Computed values

VRu3 intermetallic (P6_3/mmc) by r2SCAN meta-GGA => elastic modulus c11 438 GPa, elastic modulus c12 220 GPa, elastic modulus c13 209 GPa, elastic modulus c33 487 GPa, elastic modulus c44 117 GPa